DFT results

We ran a mean-field microkinetic model on RPBE//rev-vdW-DF2 (worse than guessing on published processes) on thermal ALD of Rh on Rh(111) from Rh(acac)3, then AlH3(N(CH3)3) (doses: 10 Pa for 2 s then 100 Pa for 10 s, with 5 s purges, acac: acetylacetonate) (remark: this model missed its lab check; the model has no sink for the precursor's carbon, so any that stays limits growth; the cycles deposit an excess of the co-reactant's metal, with solid RhAl favoured; the co-reactant alone keeps depositing its own metal) and found that its net Rh growth per cycle (200 °C) is 0.00 atoms/nm², its net Rh growth per cycle (300 °C) is 0.00 atoms/nm² and its net Rh growth per cycle (400 °C) is 0.00 atoms/nm².